Simulation summary

Crystal	Case	Method	Remark	Result
amorphous InGaZnO$_4$ with a low mass density of 5.24 g cm⁻³	O atom (bonded to 1 In, 1 Ga and 1 Zn; 3.82 Å from the defect) at interstitial H (charge +1; as a hydroxyl; nearest metals Zn at 2.4 Å, In at 2.5 Å, In at 2.7 Å, In at 2.7 Å and Zn at 3.6 Å)	HSE06 on r²SCAN geometries	such values missed their lab check; a learned potential made the glass	quadrupole coupling C_Q of ¹⁷O 4.40 MHz
non-crystalline In-Ga oxide of metal composition In:Ga = 3:1	O atom (bonded to 3 In and 1 Ga; 2.81 Å from the defect) at an O vacancy holding one H (charge +1; as H on metal; the missing O was bonded to 3 In and 1 Ga; nearest metals Ga at 1.8 Å, In at 2.3 Å, In at 2.4 Å, In at 2.8 Å and In at 3.7 Å)	r2SCAN	such values missed their lab check; a learned potential made the glass	quadrupole coupling C_Q of ¹⁷O 2.66 MHz; field-gradient asymmetry η 0.51
amorphous Ga2O3	O atom (bonded to 3 Ga; 3.75 Å from the defect) at interstitial H (charge -1; as H on metal; nearest metals Ga at 1.5 Å, Ga at 2.9 Å, Ga at 2.9 Å, Ga at 3.0 Å and Ga at 3.0 Å)	HSE06 on r²SCAN geometries	such values missed their lab check; a learned potential made the glass; usually not the lowest form at this charge; includes a lasting rearrangement of the glass	quadrupole coupling C_Q of ¹⁷O 5.95 MHz
amorphous In-Zn oxide (In:Zn = 1:1)	O atom (bonded to 3 In and 1 Zn; 3.05 Å from the defect) at interstitial H (charge +1; as a hydroxyl; nearest metals Zn at 2.2 Å, Zn at 2.3 Å, In at 2.4 Å, Zn at 2.8 Å and In at 2.9 Å)	r2SCAN	such values missed their lab check; a learned potential made the glass; the sign means little, as η is near 1	quadrupole coupling C_Q of ¹⁷O -1.90 MHz; field-gradient asymmetry η 0.93
non-crystalline In–Ga–Zn oxide with [In]:[Ga]:[Zn] = 3:1:1	O atom (bonded to 3 Ga; 1.79 Å from the defect) at interstitial H (charge -1; as a hydroxyl; nearest metals Zn at 2.3 Å, Zn at 2.4 Å, Ga at 2.5 Å, Ga at 2.6 Å and In at 2.6 Å)	LAK on r²SCAN geometries	such values missed their lab check; a learned potential made the glass; it may ionize in a larger cell; metals trap two of the electrons, and in HSE06 such forms are almost never as stable as charge +1	quadrupole coupling C_Q of ¹⁷O 4.28 MHz
amorphous Ga-Zn oxide (Ga:Zn = 2:1)	O atom (bonded to 2 Ga and 1 Zn; 2.73 Å from the defect) at interstitial H (charge -1; as a hydroxyl; nearest metals Ga at 2.4 Å, Zn at 2.4 Å, Ga at 2.7 Å, Ga at 2.9 Å and Ga at 2.9 Å)	HSE06 on r²SCAN geometries	such values missed their lab check; a learned potential made the glass; metals trap two of the electrons, and in HSE06 such forms are almost never as stable as charge +1; includes a lasting rearrangement of the glass	quadrupole coupling C_Q of ¹⁷O 5.22 MHz
non-crystalline In–Ga–Zn oxide with [In]:[Ga]:[Zn] = 1:2:1	O atom (bonded to 1 In, 1 Ga and 2 Zn; 2.28 Å from the defect) at an O vacancy holding two H (charge +2; as one H on metal and a hydroxyl; the missing O was bonded to 1 Ga and 3 Zn; nearest metals Zn at 1.8 Å, Zn at 1.9 Å, Zn at 2.1 Å, Ga at 2.4 Å and In at 3.4 Å)	HSE06 on r²SCAN geometries	such values missed their lab check; a learned potential made the glass	quadrupole coupling C_Q of ¹⁷O -2.43 MHz
non-crystalline In-Zn oxide of metal composition In:Zn = 1:2	O atom (bonded to 2 In and 2 Zn; 2.90 Å from the defect) at an O vacancy (charge 0; the missing O was bonded to 2 In and 2 Zn; nearest metals In at 2.0 Å, Zn at 2.0 Å, Zn at 2.1 Å, In at 2.4 Å and Zn at 3.4 Å)	LAK on r²SCAN geometries	such values missed their lab check; a learned potential made the glass; it may ionize in a larger cell	quadrupole coupling C_Q of ¹⁷O 3.31 MHz
amorphous In-Ga-Zn oxide (In:Ga:Zn = 1:1:4)	O atom (bonded to 4 Zn at 1.94 to 1.97 Å), defect-free, quenched sample 3	LAK on r²SCAN geometries	such values missed their lab check; a learned potential made the glass	quadrupole coupling C_Q of ¹⁷O -2.21 MHz
non-crystalline In–Ga–Zn oxide with [In]:[Ga]:[Zn] = 4:1:1	O atom (bonded to 1 In, 1 Ga and 1 Zn at 1.87 to 2.12 Å), pristine, quenched model 1	HSE06 on r²SCAN geometries	such values missed their lab check; a learned potential made the glass	quadrupole coupling C_Q of ¹⁷O 4.14 MHz
non-crystalline In–Ga–Zn oxide with [In]:[Ga]:[Zn] = 1:1:2	O atom (bonded to 2 In and 3 Zn; to 2 In and 2 Zn without the defect; 3.08 Å from the defect) at an O vacancy holding one H (charge +1; as H on metal; the missing O was bonded to 1 In and 2 Zn; nearest metals Zn at 1.8 Å, In at 2.0 Å, Zn at 2.8 Å, Zn at 2.9 Å and Zn at 3.0 Å)	LAK on r²SCAN geometries	such values missed their lab check; a learned potential made the glass	quadrupole coupling C_Q of ¹⁷O 2.07 MHz
non-crystalline In-Zn oxide of metal composition In:Zn = 5:1	O atom (bonded to 3 In and 1 Zn; to 4 In and 1 Zn without the defect; 2.93 Å from the defect) at interstitial H (charge -1; as a hydroxyl; nearest metals Zn at 2.4 Å, Zn at 2.5 Å, In at 2.7 Å, In at 2.7 Å and In at 3.5 Å)	HSE06 on r²SCAN geometries	such values missed their lab check; a learned potential made the glass; it may ionize in a larger cell; metals trap two of the electrons, and in HSE06 such forms are almost never as stable as charge +1; includes a lasting rearrangement of the glass; the sign means little, as η is near 1	quadrupole coupling C_Q of ¹⁷O -1.31 MHz
non-crystalline In–Ga–Zn oxide with [In]:[Ga]:[Zn] = 4:2:3	O atom (bonded to 2 In and 2 Zn; 3.63 Å from the defect) at interstitial H (charge -1; as a hydroxyl; nearest metals Zn at 2.4 Å, In at 2.6 Å, In at 2.6 Å, In at 3.0 Å and In at 3.0 Å)	HSE06 on r²SCAN geometries	such values missed their lab check; a learned potential made the glass; it may ionize in a larger cell; metals trap two of the electrons, and in HSE06 such forms are almost never as stable as charge +1; includes a lasting rearrangement of the glass; the sign means little, as η is near 1	quadrupole coupling C_Q of ¹⁷O 1.81 MHz
non-crystalline In–Ga–Zn oxide with [In]:[Ga]:[Zn] = 2:3:1	O atom (bonded to 3 Ga; 3.63 Å from the defect) at an O vacancy holding one H (charge +1; as H on metal; the missing O was bonded to 1 In, 2 Ga and 1 Zn; nearest metals Ga at 2.0 Å, Ga at 2.2 Å, Zn at 2.2 Å, In at 2.6 Å and Ga at 2.9 Å)	LAK on r²SCAN geometries	such values missed their lab check; a learned potential made the glass; includes a lasting rearrangement of the glass	quadrupole coupling C_Q of ¹⁷O 4.58 MHz
non-crystalline In-Ga oxide of metal composition In:Ga = 1:5	O atom (bonded to 1 In and 2 Ga; 3.36 Å from the defect) at interstitial H (charge -1; as H on metal; nearest metals Ga at 1.5 Å, Ga at 2.8 Å, Ga at 3.1 Å, Ga at 3.3 Å and In at 3.4 Å)	r2SCAN	such values missed their lab check; a learned potential made the glass; usually not the lowest form at this charge	quadrupole coupling C_Q of ¹⁷O 5.61 MHz; field-gradient asymmetry η 0.72
non-crystalline In–Ga–Zn oxide with [In]:[Ga]:[Zn] = 5:1:3	O atom (bonded to 1 In, 1 Ga and 1 Zn at 1.85 to 2.10 Å), pristine, quenched model 4	LAK on r²SCAN geometries	such values missed their lab check; a learned potential made the glass	quadrupole coupling C_Q of ¹⁷O 4.43 MHz
non-crystalline In–Ga–Zn oxide with [In]:[Ga]:[Zn] = 5:1:6	O atom (bonded to 1 In and 3 Zn at 1.93 to 2.10 Å), pristine, quenched model 1	r2SCAN	such values missed their lab check; a learned potential made the glass	quadrupole coupling C_Q of ¹⁷O 2.38 MHz; field-gradient asymmetry η 0.87
amorphous In-Ga-Zn oxide (In:Ga:Zn = 1:3:2)	O atom (bonded to 1 In and 3 Ga; to 3 Ga without the defect; 2.40 Å from the defect) at an O vacancy holding two H (charge +2; as one H on metal and a hydroxyl; the missing O was bonded to 2 In and 1 Ga; nearest metals Ga at 1.9 Å, In at 2.1 Å, In at 2.2 Å, Ga at 3.2 Å and Ga at 3.2 Å)	r2SCAN	such values missed their lab check; a learned potential made the glass	quadrupole coupling C_Q of ¹⁷O 3.59 MHz; field-gradient asymmetry η 0.35
non-crystalline In–Ga–Zn oxide with [In]:[Ga]:[Zn] = 2:1:1	O atom (bonded to 2 In, 1 Ga and 1 Zn; 3.86 Å from the defect) at interstitial H (charge -1; as a hydroxyl; nearest metals In at 2.6 Å, In at 2.7 Å, Zn at 2.8 Å, Ga at 2.8 Å and Zn at 3.2 Å)	HSE06 on r²SCAN geometries	such values missed their lab check; a learned potential made the glass; it may ionize in a larger cell; metals trap two of the electrons, and in HSE06 such forms are almost never as stable as charge +1; the sign means little, as η is near 1	quadrupole coupling C_Q of ¹⁷O -2.46 MHz
non-crystalline Ga-Zn oxide of metal composition Ga:Zn = 1:2	O atom (bonded to 1 Ga and 3 Zn; 3.08 Å from the defect) at interstitial H (charge -1; as H on metal; nearest metals Zn at 1.6 Å, Zn at 1.8 Å, Zn at 2.8 Å, Zn at 3.2 Å and Ga at 3.3 Å)	LAK on r²SCAN geometries	such values missed their lab check; a learned potential made the glass; usually not the lowest form at this charge; includes a lasting rearrangement of the glass	quadrupole coupling C_Q of ¹⁷O -2.99 MHz
amorphous In$_2$O$_3$ (a-In$_2$O$_3$)	O atom (bonded to 4 In at 2.11 to 2.37 Å), pristine, quenched model 2	LAK on r²SCAN geometries	such values missed their lab check; a learned potential made the glass	quadrupole coupling C_Q of ¹⁷O 1.62 MHz
non-crystalline In-Ga oxide of metal composition In:Ga = 2:1	O atom (bonded to 2 In and 1 Ga; to 3 In and 1 Ga without the defect; 2.71 Å from the defect) at an O vacancy (charge 0; the missing O was bonded to 1 In and 2 Ga; nearest metals Ga at 2.0 Å, In at 2.1 Å, Ga at 2.3 Å, In at 2.4 Å and In at 3.2 Å)	HSE06 on r²SCAN geometries	such values missed their lab check; a learned potential made the glass; the sign means little, as η is near 1	quadrupole coupling C_Q of ¹⁷O -5.14 MHz
non-crystalline In-Ga oxide of metal composition In:Ga = 1:1	O atom (bonded to 2 In and 1 Ga; 2.23 Å from the defect) at interstitial H (charge +1; as a hydroxyl; nearest metals Ga at 2.5 Å, Ga at 2.6 Å, In at 2.7 Å, In at 3.0 Å and In at 3.0 Å)	LAK on r²SCAN geometries	such values missed their lab check; a learned potential made the glass	quadrupole coupling C_Q of ¹⁷O 5.01 MHz
amorphous In-Ga-Zn oxide (In:Ga:Zn = 10:1:1)	O atom (bonded to 4 In; 3.37 Å from the defect) at an O vacancy (charge 0; the missing O was bonded to 2 In and 1 Zn; nearest metals In at 1.7 Å, In at 1.9 Å, Zn at 2.1 Å, In at 3.4 Å and In at 3.5 Å)	r2SCAN	such values missed their lab check; a learned potential made the glass; it may ionize in a larger cell	quadrupole coupling C_Q of ¹⁷O 2.12 MHz; field-gradient asymmetry η 0.50
non-crystalline In–Ga–Zn oxide with [In]:[Ga]:[Zn] = 3:1:2	O atom (bonded to 3 In and 1 Zn; 3.83 Å from the defect) at interstitial H (charge -1; as H on metal; nearest metals Ga at 1.7 Å, In at 1.9 Å, Zn at 2.2 Å, Ga at 3.0 Å and In at 3.4 Å)	r2SCAN	such values missed their lab check; a learned potential made the glass; the structure isn't a minimum in HSE06; usually not the lowest form at this charge	quadrupole coupling C_Q of ¹⁷O 2.01 MHz; field-gradient asymmetry η 0.86